DFT results

BaMgMo$_{2}$O$_{8}$ (barium magnesium molybdenum oxide) in P$\bar{3}$m1, No. 164 / r²SCAN / volume per atom: 17 Å3/atom
MgBeTe$_{2}$ (magnesium beryllium telluride) in I$\bar{4}$2d, No. 122 / r²SCAN and r²SCAN+rVV10 / refractive index for light polarized perpendicular to the c axis: 2.447 / index of refraction for c-polarized light: 2.431
CsCuZrSe$_{3}$ (cesium copper zirconium selenide) in Cmcm, No. 63 / HSE06 + spin-orbit coupling / intrinsic electrical conductivity divided by the relaxation time at 600 K: 0.00097 ×10¹⁸ per Ω m s / intrinsic electrical conductivity divided by the relaxation time at 900 K: 0.036 ×10¹⁸ per Ω m s
PdSiS3 in C2/m / r²SCAN+rVV10 / √⟨u²⟩ per Cartesian component for Pd at 0 K: 0.039 Å / √⟨u²⟩ per Cartesian component for Si at 0 K: 0.050 Å / √⟨u²⟩ per Cartesian component for S at 0 K: 0.052 Å
Sn$_{3}$GeO$_{5}$ in P2$_{1}$, No. 4, electron transport / r²SCAN + spin-orbit coupling / Seebeck coefficient α for a doping density of 1e+18/cm³ at 300 K: -532 μV K⁻¹ / Seebeck coefficient α for a doping density of 1e+19/cm³ at 300 K: -337 μV K⁻¹ / Seebeck coefficient α for a doping density of 1e+20/cm³ at 300 K: -158 μV K⁻¹ / Seebeck coefficient α for a doping density of 1e+21/cm³ at 300 K: -52 μV K⁻¹
rock-salt ScS in Fm-3m / r²SCAN / upper limit of the phonon spectrum: 332 cm-1 / arithmetic mean of the phonon frequencies: 222 cm-1 / Debye temperature θ$_{D}$ from the average phonon frequency: 427 K / maximum phonon gap: 96 cm-1 / zero-point energy: 41.4 meV atom⁻¹ / gravimetric heat capacity at constant volume (298 K): 0.582 J g⁻¹ K⁻¹
BaCa5Te6 in C2/m, at 300 K / r²SCAN+rVV10 / 50% thermal conductivity accumulation frequency: 38 cm-1 / 90% thermal conductivity accumulation frequency: 81 cm-1
CsK$_{2}$Ag$_{3}$Bi$_{2}$ intermetallic in R$\bar{3}$m, No. 166 / r²SCAN+rVV10 (remark: without LO-TO splitting) / maximum zone-center phonon frequency (no LO-TO splitting): 179 cm-1
Ba$_{2}$BiInSe$_{5}$ (barium bismuth indium selenide) in Cmc2$_{1}$, No. 36, holes / HSE06 + spin-orbit coupling / Seebeck coefficient α for a doping density of 1e+18/cm³ at 600 K: 619 μV K⁻¹ / Seebeck coefficient α for a doping density of 1e+19/cm³ at 600 K: 421 μV K⁻¹ / Seebeck coefficient α for a doping density of 1e+20/cm³ at 600 K: 228 μV K⁻¹ / Seebeck coefficient α for a doping density of 1e+21/cm³ at 600 K: 59 μV K⁻¹
Sr$_{3}$CaRhO$_{6}$ (strontium calcium rhodium oxide) in R$\bar{3}$c, No. 167 / r²SCAN / nearest-neighbour bond length d(Rh–O): 2.03 Å / nearest-neighbour bond length d(Ca–O): 2.33 Å / nearest-neighbour bond length d(Sr–O): 2.55 Å
Al3Te3I in Pnma, at 600 K / r²SCAN+rVV10 / lattice thermal conductivity along the b axis: 2.7 W/m-K
Mg$_{2}$NiO$_{3}$ (magnesium nickel oxide) in C2/m, No. 12, at a temperature of 600 K / r²SCAN+U / phonon thermal conductivity: 11 W/m-K / κ$_{lat}$ without phonon-isotope scattering: 11 W/m-K / lattice thermal conductivity at a grain size of 100 nm: 7.6 W/m-K / phonon thermal diffusivity: 2.7 mm²/s / C$_{V}$: 4.17 MJ/(m³ K) / C$_{v}$-weighted anharmonic phonon linewidth as % of frequency: 2.4